Calculated properties

Crystal & Space group & Case & Theory & Remark & Result \\
\hline
freestanding (100)-oriented monoclinic ZrO₂ (P21/c) thin film with a thickness of 6 cation layers & - & H₂O coverage of 4 per 28 Å² on each side & r²SCAN+rVV10 & not checked against measurements; some molecules are loosely bound and turn easily; sensitive to the arrangement of H & avg. O bond length (O CN = 4, lower-E_vac side) 2.19 angstrom; average Bader charge of O bonded to 4 cations at the surface with the lower vacuum level -1.36 e; avg. bond length of OH bound to 1 cation (lower-E_vac face) 2.03 angstrom; average net Bader charge of OH with 1 cation neighbor at the lower-vacuum-level surface -0.66 e; ⟨d(OH–cation)⟩ for OH shared by 2 cations (lower-vacuum-level surface) 2.14 angstrom; average Bader charge of OH bridging 2 cations on the termination with the lower vacuum level -0.67 e \\
a-SiO₂ with an OH site density of 4.1 sites/nm² & - & reaction O-H* + Hf(MeCp)2Me(OMe) → O-Hf(MeCp)2(OMe)* + CH4 (Hf(MeCp)2Me(OMe) = methoxo(methyl)bis(methylcyclopentadienyl)hafnium) at a full inhibitor layer of trimethoxy(propyl)silane (bound by Si(nPr)(OMe)3 + H* → SiC5H13O2* + CH4O; 2.8 per nm²), surface cell area 1.45 nm², p = 10 Pa & transition-state theory on optB88-vdW//r²SCAN+rVV10 & not checked against measurements; a structure isn't fully relaxed; from a constrained structure, not a true saddle; one patch of a glass that a learned potential made; the slab has a lower form; with estimated vibrations & base-10 logarithm of the unimolecular rate constant from the adsorbed state in s⁻¹ at 250 °C -29.1 \\
a-HfO₂ with an OH site density of 6.7 sites/nm² & - & reaction O-H* + Hf(OtBu)4 → O-Hf(OtBu)3* + tBuOH (Hf(OtBu)4 = tetrakis(tert-butoxo)hafnium) at a full inhibitor layer of bis(dimethylamino)dimethylsilane (bound by SiMe2(NMe2)2 + H* → SiC4H12N* + C2H7N; 1.7 per nm²), cell footprint 1.19 nm² & optB88-vdW//r²SCAN+rVV10 & not checked against measurements; a surface atom is drawn up, over an unknown barrier; one patch of a glass that a learned potential made & energy of the adsorbed products relative to the separated reactants -0.29 eV; reaction energy from the separated reactants to the separated products 0.27 eV \\
silicon & - & complex of the H interstitial and a monovacancy (Hᵢ–V(Si)), charge 0, spin 1/2, about Cs symmetry, nucleus: Si with 4 Si at 2.34 to 2.38 Å, 5.95 Å from the atom with the most spin, mean of 2 alike & HSE06 & - & atomic spin population (Voronoi partitioning) 0.021 electrons; s-projected spin magnetization within the atom's PAW sphere 0.002 electrons; net p-electron spin within the atom's projector augmented-wave sphere 0.009 electrons \\
a-InGaZnO₄ at a low density of 4.75 g/cm³ & - & O atom (bonded to 1 In and 2 Zn at 1.86 to 2.00 Å), pristine structure from quench run 1 & r²SCAN with semicore states & such values missed their lab check; a learned potential made the glass & ¹⁷O quadrupolar coupling constant C_Q 4.70 MHz \\
the reaction MoCl5* → MoCl4* + Cl* on Mo(110) precovered with 10.7 H per nm² & - & 1.12 nm² cell & RPBE//rev-vdW-DF2 & the saddle has no imaginary mode on a rigid slab; the layer rearranges into a higher form than its reference, and a lower one may exist; the clean surface's value is doubtful & change in transition-state energy from the clean surface, with both energies relative to the gas 1.77 eV \\
cubic aluminum & Fm3̄m & (111) cleavage with Te replacing Al atoms at the fracture plane, 1 Te per 4 primitive in-plane unit cells (planar density 3.63 × 10¹⁴ cm⁻²), electrically neutral cell, fracture plane between layers initially 2.30 Å apart & r²SCAN+rVV10 on r²SCAN geometries & the same calculation in r2SCAN missed its lab check; the guests' form in the crystal is probably only metastable & E_seg per Te atom (bulk → relaxed cleavage surface, negative values weaken cohesion) -2.53 eV; change in relaxed work of separation ΔW_sep/W_sep,0 relative to the pure crystal -66.8 % \\
vacancy-compensated Mg-doped Pca2₁ Hf₀.₅Zr₀.₅O₂, Mg on 3.12% of cation sites and vacancies on 1.56% of O sites & - & (111) film, -2% biaxial strain, Zr₁₆Hf₁₅MgO₆₃ SQS cell, homogeneous polarization switching via Pbcm with O crossing the cation planes & HSE06 on r²SCAN+rVV10 geometries & - & calculated bandgap (at the transition state) 5.1 eV \\
Mn at the (11-23)[1-100] symmetric tilt grain boundary in hcp Ru & - & substituting for Ru, 1.21 solute atoms per nm² & r²SCAN + Landauer transport & this method missed its lab check on pure metals' clean boundaries; what a magnetic solute adds depends strongly on the functional; may not be converged & excess specific resistance relative to the clean boundary 0.003 fΩ m²; specific resistance (resistance × area) 0.653 fΩ m²; mean reflection coefficient for electrons 53.2 %; areal Landauer conductance 0.8152 ×10¹⁵ S/m² \\
H diffusion along the symmetrical [11̄0] tilt boundary (Σ = 3, (112) boundary plane) in face-centred cubic Rh & - & - & PBEsol & the same calculation in r2SCAN missed its lab check & segregation energy relative to the most stable site in bulk Rh (negative = favourable) -0.25 eV \\
initially clean AlN(101̄0) with 4.3 adsorbed HF molecules per nm² & - & simulation cell with a 0.93 nm² cross-section parallel to the surface & r²SCAN+rVV10 & - & q_H from Bader charge analysis, averaged over added H with 1 N in the first coordination shell 0.41 e; ⟨d(H–N)⟩ for added H bonded to 1 N 1.026 angstrom \\
cubic copper & Fm3̄m & random distribution of interstitial nitrogen, 5.8 defects per 100 lattice sites & LDA on PBEsol geometries & - & g(EF), electronic density of states per atom at the Fermi level 0.32 states/(eV atom) \\
gas-phase reaction TaO(OiPr)3 → Ta(O)H(OiPr)2 + Me2CO & - & - & transition-state theory on CCSD(T)//PBE0-D3(BJ) & not checked against measurements; the saddle lies below the separated products & log10 of the high-pressure-limit rate constant in s⁻¹ at 200 °C -7.3; log10 of the high-pressure-limit rate constant in s⁻¹ at 300 °C -3.5; log10 of the high-pressure-limit rate constant in s⁻¹ at 400 °C -0.8 \\
cubic AlIn₃As₄ & P4̄3m & C-for-As substitution (CAs), alloy with ordered site occupancies, growth conditions best suited to forming the defect, μ_C − μ_C(elemental) = 0 eV, μ_As − μ_As(elemental) = -0.72 eV & r²SCAN+rVV10 with HSE06 band edges + a hydrogenic model with r²SCAN's band mass & not checked against measurements & E_form at the VBM (q = 0) 2.72 eV \\
near-interface Si dangling bond backed by three O, SiO₂ on Si₀.₅Ge₀.₅(001) strained to Si & - & 3.6 Å into the amorphous SiO2 from interface 2, total charge 0, reaction: Si• + HCl → Si-Cl + H & LC-ωPBE & one path at one site in one model; an end point may not be fully relaxed; not checked against measurements & forward activation energy 0.66 eV; barrier height for the reverse reaction 1.09 eV; reaction energy ΔEr (EFS − EIS) -0.43 eV \\
I transfer from adsorbed Al(CH₃CH(CH₂)CH₃)3I to the Al-terminated θ-CuAl₂(001) surface (leaving adsorbed Al(CH₃CH(CH₂)CH₃)3) & - & - & r²SCAN+rVV10//rev-vdW-DF2 & the same calculation in rev-vdW-DF2 missed its lab check & Ea from the adsorbed reactant 0.50 eV \\
4H-SiC & P63mc & Y on Si's site, 4H polytype, charge 0, spin 1/2, on the quasi-cubic site of Si, about Cs symmetry, nucleus: C with 4 Si at 1.86 to 1.89 Å, 2.91 Å from the atom with the most spin, mean of 2 alike & DD-PBE0 on HSE06 geometries & - & A_iso(¹³C) 3.13 MHz; anisotropic ¹³C HFC A_aniso (A∥ = A_iso + 2A_aniso) 1.88 MHz; atomic spin population (Voronoi partitioning) 0.013 electrons \\
SiCl₃CH₃(ads) on Ir(111) & - & - & r²SCAN+rVV10//rev-vdW-DF2 & the same calculation in rev-vdW-DF2 missed its lab check on binding energies & Gibbs free energy change on adsorption (harmonic) at 200 °C and 10 Pa 0.50 eV; Gibbs free energy change on adsorption (harmonic) at 300 °C and 10 Pa 0.73 eV; Gibbs free energy change on adsorption (harmonic) at 400 °C and 10 Pa 0.97 eV \\
F diffusion along the Σ3(111)[11̄0] symmetric tilt GB in bcc W & - & - & RPBE & the same calculation in r2SCAN missed its lab check & segregation energy relative to the most stable site in bulk W (negative = favourable) -2.59 eV \\